DFT results

Formula; System; Theory; Remark; Separation between the Si under attack and the departing C [Å]; Si(attacked)–Cl(molecule) distance [Å]; Cl(molecule)–H(transferred) distance [Å]; C···H distance (leaving atom to transferred atom) [Å]
hydrogenated amorphous silicon carbide (SiC:H) with 42% H (modelled as Si40C44H60); reaction Si-CH3 + HCl → Si-Cl + CH4 of one molecule with one Si-CH3 bond, at one 1.88 Å bond picked for a low transition state and as typical, with the attacked Si bonded to 4 C, and the leaving C to 3 H and 1 Si at angles of 106°, 108° and 120° to the bond, with the molecule beside it, before it reacts; r2SCAN+rVV10; the glass is a bond-switching model; 1.89; 3.64; 1.29; 2.76